DFT results

- V2Ca2SrO8 (01-15) surface (space group R-3, No. 148), top layer O, then O and O: r2SCAN surface energy σ 0.67 J/m2
- cubic trivanadium silicide (110) surface, top layer half a layer of V, then V and Si: r2SCAN Δz of surface V (positive away from the slab center) -0.23 Å
- monoclinic hafnium(IV) oxide (space group P21/c, No. 14), nearest-neighbor Y_Hf–N_O pair: HSE06 (remark: the host may rearrange around N_O–Y_Hf(+5); N_O–Y_Hf(+5) may not be converged) total spin moment for q = +5 1 Bohr magnetons
- beryllium diphosphide (space group C2/c, No. 15), As_P, Wyckoff position 4e (0, 0.56, 0.25), at the chemical potential limit most favorable to the defect: r2SCAN with HSE06 band edges E_form (EF at midgap) 0.07 eV
- MnTi2Se6 (space group C2/m): r2SCAN+rVV10 calculated bandgap 0.00 eV
- MgSiP2 (space group Pna21), (100) surface, ending in P over Mg, from the bulk band edges: HSE06 ionization potential 5.99 eV
- Ruddlesden–Popper Mn2Ca3O7 (space group Cmc21, No. 36), V_Mn^{0}, Mn-rich limit: r2SCAN+U ΔM_net 1 Bohr magnetons
- Sn2S3O12 (space group P-1, No. 2), C_O, 2i site at (0.31, 0.77, 0.03), under the growth conditions most favorable for the defect: r2SCAN+rVV10 with HSE06 band edges (remark: further charges may be stable) defect formation energy ΔHD,q (q = 0, EF = EV) 4.64 eV, defect formation energy ΔHD,q (q = -1, EF = EV) 6.90 eV, defect formation energy ΔHD,q (q = -2, EF = EV) 9.55 eV
- In2MoO10Te2 (space group P21/c, No. 14), V_O, 4e (0.39, 0.58, 1.0): r2SCAN+rVV10 with HSE06 band edges (remark: further charges may be stable) number of singly occupied orbitals in the +2 charge state 0.00, number of singly occupied orbitals in the +1 charge state 1
- Ba2LaCu2TaO8 (space group P4/mmm), (103) surface, ending in half a plane of O over O: r2SCAN on-site magnetic moment μ of the outermost Cu atoms 0.48 Bohr magnetons
- L10 GaTi (101) surface, top layer GaTi, then GaTi: r2SCAN surface energy σ 1.71 J/m2
- cristobalite-type boron orthophosphate (space group I-4, No. 82), H_i, at the defect's most favorable μ limit: r2SCAN with HSE06 band edges defect formation energy ΔHD,q (q = +1, EF = EV) -2.34 eV, defect formation energy ΔHD,q (q = 0, EF = EV) 3.54 eV, defect formation energy ΔHD,q (q = -1, EF = EV) 8.44 eV